Simulation summary

DFT (r2SCAN) gives the (010) facet of copper niobium oxide Cu3Nb2O8 [P-1, No. 2] (14.4 Å thick film) (remark: not the ground state) an electron affinity (EA) of 3.33 eV. WC gives the (11-20) facet of RhBaTeO6 [P312, No. 149] (10.5 Å thick film) an electron affinity (EA) of 4.93 eV. LDA+SOC predicts that a sheet of InAlSe3 [R3m] (1 layer) (remark: doubtful) has an electron affinity (EA) of 5.58 eV. BEEF-vdW gives a two-dimensional structure of copper zirconium sulfide Cu2ZrS3 [P21/m, No. 11] (3-layer-thick film) an electron affinity (EA) of 4.95 eV. DFT-PBEsol gives a two-dimensional structure of Sn2MnO2Cl2 an electron affinity (EA) of 3.67 eV. DFT (LDA) gives the (11-20) surface of Ga4BP4Sb [R3m] (3.8 Å film) an electron affinity (EA) of 4.15 eV. HISS+SOC predicts that a two-dimensional structure of BiSbSeTe2 [R-3m, No. 166] (3-layer-thick film) has an electron affinity (EA) of 5.06 eV. DFT-PBEsol predicts that the (11-20) facet of wurtzite CdO (14.5 Å thick film) has an electron affinity (EA) of 5.55 eV. r2SCAN+D3(BJ) gives the (100) facet of indium gallium aluminum phosphide InGa2Al2P5 [I-4m2, No. 119] (7.8 Å thick film) an electron affinity (EA) of 4.20 eV. hybrid DFT (HSE06) gives a (100) slab of magnesium hafnium titanium nitride Mg3Hf2TiN6 (approximately 13 Å thick, indexed in the ordered unit cell, with Ca on the outermost Mg sites) an electron affinity (EA) of 1.41 eV. HSEsol predicts that the (11-20) surface of CsClF6 [R-3] (7.9 Å film) has an electron affinity (EA) of 4.28 eV. MS-PBEl predicts that the (100) facet of Mg3S2Se [Immm, No. 71] (5.6 Å thick film) has an electron affinity (EA) of 3.62 eV. r2SCAN+D3(BJ) predicts that a two-dimensional structure of Pt2ZrS2Se4 [Cm, No. 8] (1 layer thick) (remark: doubtful) has an electron affinity (EA) of 4.83 eV. LDA+U predicts that the (11-20) facet of strontium plutonium oxide SrPuO4 [R-3m, No. 166] (3.9 Å thick film) has an electron affinity (EA) of 3.84 eV. optB88-vdW predicts that the (010) surface of SrO3 [Aea2] (12.9 Å film) has an electron affinity (EA) of 1.97 eV. LDA+SOC predicts that a two-dimensional structure of 2H-CdI2 (2-layer-thick film) has an electron affinity (EA) of 4.23 eV.